ordered Cs<sub>0.5</sub>Rb<sub>0.5</sub>SCN (space group P1) was studied in r2SCAN, from the elastic constants, where its polycrystalline longitudinal sound velocity equals 2.63 km s⁻¹, its shear-wave speed in the polycrystal equals 1.40 km s⁻¹ and its Θ<sub>D</sub> (elastic) equals 149 K. Within r²SCAN, Os<sub>2</sub>RaO<sub>6</sub> (space group P4<sub>1</sub>2<sub>1</sub>2) is found to have a cell volume per atom of 14 Å3/atom. GdZrTaB6 (space group P63/mmc) was studied in r²SCAN, where its magnetic moment per atom equals 0.8 μ_B/atom. NiAgF<sub>4</sub> (space group P-1) was studied in PBE, where its cell volume per atom equals 14 Å3/atom. LuB<sub>3</sub>O<sub>6</sub> (space group R3) was studied in PBE, where its cell volume per atom equals 8 Å3/atom. PdNa<sub>2</sub>I<sub>4</sub> (space group P4/m) was studied in r2SCAN+rVV10, where its E<sub>f</sub> equals -0.9 eV per atom. Within r2SCAN+U+rVV10, CaMn2O4 (space group I41/a) is found to have a largest atom-resolved magnetic moment of 3.20 μB, a μ_0M_s of 0.00 T and an energy gain of the FM state over the most stable alternative spin configuration of -36 meV per magnetic atom. Measurements on CaMn2O4 (orthorhombic, Pbcm) find an ordered moment of 3.6 μB (for Mn, 4.2 K). Ta<sub>6</sub>SiC<sub>2</sub> (space group I4/mcm) was studied in r²SCAN, where its E<sub>f</sub> equals -0.3 eV per atom. Within r²SCAN, IrK<sub>4</sub>O<sub>3</sub>Te (space group P4<sub>2</sub>/mmc) is found to have a cell volume per atom of 32 Å3/atom. SrKSbF<sub>6</sub> (space group P3) was studied in HSE06, where its computed minimum direct energy gap equals 6.43 eV. Within r²SCAN, Cr<sub>2</sub>Li<sub>2</sub>Si<sub>2</sub>O<sub>11</sub> (space group P1) is found to have a cell volume per atom of 14 Å3/atom. In<sub>2</sub>PtYb (space group Cmcm) was studied in r²SCAN, where its cell volume per atom equals 22 Å3/atom. ordered Sr<sub>0.5</sub>Ca<sub>0.5</sub>SiN<sub>2</sub> (space group Pc) was studied in r²SCAN, where its E<sub>f</sub> equals -1.4 eV per atom. Within r2SCAN+rVV10, ScYSe<sub>3</sub> (space group Fdd2) is found to have a calculated density of 4.71 g cm⁻³, an energy relative to competing phases of 11 meV/atom and a cohesive energy of the solid of 5.41 eV per atom. Cs2NiPdF6 (space group P4/mmm) was studied in r2SCAN+U, where its computed minimum direct energy gap equals 2.01 eV. Within r2SCAN+rVV10, PbC<sub>6</sub>ClF (space group P-1) is found to have a calculated density of 4.34 g cm⁻³, an energy relative to competing phases of 52 meV/atom, a cohesive energy of the solid of 6.37 eV per atom and a density of states at the Fermi level of 0.00 per eV per atom.